First-principles data

DFT-r2SCAN gives Sc$_2$IrIn (P4/mmm, no. 123) an intraband plasma energy at the r2SCAN level of 4.15 eV, a r2SCAN square-wire resistivity ρ (w = 8 nm, T = 300 K) of 33.5 micro-ohm cm, a Ziman resistivity ρ$_e$-ph at T = 77 K (r²SCAN) of 5.03 micro-ohm cm, a Drude mean free time of electrons at 300 K from the r2SCAN functional of 10.2 fs, a temperature coefficient of the phonon-limited resistivity at 300 K of 0.356 % per K and a r2SCAN electrical resistivity anisotropy ratio (max/min) of 1.09.
DFT-r2SCAN predicts that Sc5P4Se (I4/m) has an intraband plasma energy at the r2SCAN level of 3.66 eV, a r2SCAN square-wire resistivity ρ (w = 8 nm, T = 300 K) of 31.5 micro-ohm cm, a Ziman resistivity ρ$_e$-ph at T = 77 K (r²SCAN) of 1.17 micro-ohm cm, a Drude mean free time of electrons at 300 K from the r2SCAN functional of 24.8 fs, a temperature coefficient of the phonon-limited resistivity at 300 K of 0.411 % per K and a r2SCAN electrical resistivity anisotropy ratio (max/min) of 1.09.
the bands' velocities (r2SCAN, with PBEsol's spin-orbit correction) predicts that Ta$_4$Ru (I4/m, no. 87) has an intraband plasma energy at the r2SCAN level of 5.05 eV.
the bands' velocities (r2SCAN, with PBEsol's spin-orbit correction) gives WMo (Cmmm) an intraband plasma energy at the r2SCAN level of 7.58 eV.
DFT-r2SCAN gives δ-FeAl$_3$Si$_2$ (Pbcn, no. 60) an intraband plasma energy at the r2SCAN level of 2.73 eV, a r2SCAN square-wire resistivity ρ (w = 8 nm, T = 300 K) of 53.8 micro-ohm cm, a Ziman resistivity ρ$_e$-ph at T = 77 K (r²SCAN) of 7.20 micro-ohm cm, a Drude mean free time of electrons at 300 K from the r2SCAN functional of 8.8 fs, a temperature coefficient of the phonon-limited resistivity at 300 K in r2SCAN of 0.403 % per K and a r2SCAN electrical resistivity anisotropy ratio (max/min) of 2.89.
DFT-r2SCAN predicts that Y$_2$IrGa (P2$_1$/m, no. 11) has an intraband plasma energy at the r2SCAN level of 3.22 eV, a r2SCAN square-wire resistivity ρ (w = 8 nm, T = 300 K) of 74.0 micro-ohm cm, a Ziman resistivity ρ$_e$-ph at T = 77 K (r²SCAN) of 14.26 micro-ohm cm, a Drude mean free time of electrons at 300 K from the r2SCAN functional of 6.6 fs, a temperature coefficient of the phonon-limited resistivity at 300 K in r2SCAN of 0.347 % per K and a ratio of the largest to the smallest principal resistivity of 2.01.
DFT-r2SCAN gives Zr$_6$N (P$\bar{3}$1m, no. 162) an intraband plasma energy at the r2SCAN level of 2.47 eV, a r2SCAN square-wire resistivity ρ (w = 8 nm, T = 300 K) of 100.4 micro-ohm cm, a Ziman resistivity ρ$_e$-ph at T = 77 K (r²SCAN) of 13.98 micro-ohm cm, an electron mean free time in the Drude model at 300 K of 8.9 fs, a temperature coefficient of the phonon-limited resistivity at 300 K in r2SCAN of 0.364 % per K and a r2SCAN electrical resistivity anisotropy ratio (max/min) of 1.24.
DFT-r2SCAN predicts that PrNiAs (P6$_3$/mmc, no. 194) has an intraband plasma energy at the r2SCAN level of 2.76 eV, a r2SCAN square-wire resistivity ρ (w = 8 nm, T = 300 K) of 61.3 micro-ohm cm, a Ziman resistivity ρ$_e$-ph at T = 77 K (r²SCAN) of 8.79 micro-ohm cm, a Drude mean free time of electrons at 300 K from the r2SCAN functional of 13.1 fs, a temperature coefficient of the phonon-limited resistivity at 300 K of 0.354 % per K and a r2SCAN electrical resistivity anisotropy ratio (max/min) of 2.32.
DFT-r2SCAN gives Y$_5$BSe$_4$ (I4/m, no. 87) an intraband plasma energy at the r2SCAN level of 3.84 eV, a r2SCAN square-wire resistivity ρ (w = 8 nm, T = 300 K) of 40.5 micro-ohm cm, a Ziman resistivity ρ$_e$-ph at T = 77 K (r²SCAN) of 4.60 micro-ohm cm, a Drude mean free time of electrons at 300 K from the r2SCAN functional of 11.1 fs, a temperature coefficient of the phonon-limited resistivity at 300 K in r2SCAN of 0.372 % per K and a r2SCAN electrical resistivity anisotropy ratio (max/min) of 1.26.
the bands' velocities (r2SCAN, with PBEsol's spin-orbit correction) gives TlCu$_2$Te$_2$ (I4/mmm, no. 139) an intraband plasma energy at the r2SCAN level of 3.24 eV.
DFT-r2SCAN predicts that hafnium lead carbide (P6$_3$/mmc, no. 194) has an intraband plasma energy at the r2SCAN level of 5.37 eV, a r2SCAN square-wire resistivity ρ (w = 8 nm, T = 300 K) of 21.1 micro-ohm cm, a Ziman resistivity ρ$_e$-ph at T = 77 K (r²SCAN) of 2.95 micro-ohm cm, a Drude mean free time of electrons at 300 K from the r2SCAN functional of 10.2 fs, a temperature coefficient of the phonon-limited resistivity at 300 K in r2SCAN of 0.372 % per K and a r2SCAN electrical resistivity anisotropy ratio (max/min) of 4.20.
DFT-r2SCAN predicts that ThSbSe (P4/nmm, no. 129) has an intraband plasma energy at the r2SCAN level of 4.47 eV, a r2SCAN square-wire resistivity ρ (w = 8 nm, T = 300 K) of 31.8 micro-ohm cm, a Ziman resistivity ρ$_e$-ph at T = 77 K (r²SCAN) of 3.96 micro-ohm cm, a Drude mean free time of electrons at 300 K from the r2SCAN functional of 12.2 fs, a temperature coefficient of the phonon-limited resistivity at 300 K in r2SCAN of 0.347 % per K and a ratio of the largest to the smallest principal resistivity of 19.91.
DFT-r2SCAN gives Ta5N6 (P63/mcm) an intraband plasma energy at the r2SCAN level of 3.06 eV, a r2SCAN square-wire resistivity ρ (w = 8 nm, T = 300 K) of 123.0 micro-ohm cm, a Ziman resistivity ρ$_e$-ph at T = 77 K (r²SCAN) of 20.69 micro-ohm cm, a Drude mean free time of electrons at 300 K from the r2SCAN functional of 3.7 fs, a temperature coefficient of the phonon-limited resistivity at 300 K in r2SCAN of 0.402 % per K and a ratio of the largest to the smallest principal resistivity of 1.40.
the bands' velocities (r2SCAN, with PBEsol's spin-orbit correction) predicts that NaAuSn (Pnma, no. 62) has an intraband plasma energy at the r2SCAN level of 3.82 eV.
the bands' velocities (r2SCAN, with PBEsol's spin-orbit correction) gives WMoSi4 (P4/mmm) an intraband plasma energy at the r2SCAN level of 2.37 eV.
DFT-r2SCAN predicts that TbNiGe (Pnma, no. 62) has an intraband plasma energy at the r2SCAN level of 3.52 eV, an electron mean free time in the Drude model at 300 K of 8.3 fs, a temperature coefficient of the phonon-limited resistivity at 300 K of 0.352 % per K, a ratio of the largest to the smallest principal resistivity of 1.86 and a phonon-limited resistivity along the most conductive direction at 300 K of 33.90 micro-ohm cm.